Simulation summary

compound & symmetry & system & functional & remark & result \\
\hline
tetragonal TiSrO3 & - & H on the Ti site, 1 in 8 & PBEsol+SOC & doubtful: the moment doesn't fit the electron count, so bands are partly filled on this k-mesh & net spin moment of the cell 1.659 μB; largest spin moment on one atom 0.224 μB; largest orbital moment on one atom, in size 0.002 μB \\
CuRh2Mo & No. 139 & - & PBEsol & doubtful: it relaxed to a cell whose proportions differ from the given one's by over 8% & bulk modulus 271 GPa \\
1T-TaS2 & - & La on the Ta site, 1 in 9 & r2SCAN+D3(BJ) & - & density of states within about 0.4 eV of the Fermi level 0.452 states/eV per atom \\
In4AsSb3 & C2/m & (010) surface, 4.2 Å film & LDA & doubtful & density of states within about 0.2 eV of the Fermi level 0.389 states/eV per atom \\
ZnTe & - & Be on the Zn site, 1 in 16 & LDA & doubtful: it includes the strain energy of another functional's geometry & substitution energy 0.12 eV \\
Ni8PtPd2CoB4 & No. 8 & - & HSE06 & - & magnetic moment 0.28 μB/atom \\
PtSiS & Pca21 & (100) surface, 5.8 Å film & r2SCAN & - & electron affinity 4.32 eV \\
HgMgS2(010) & No. 33 & 8.1 Å film & TM & - & calculated smallest direct gap 2.190 eV \\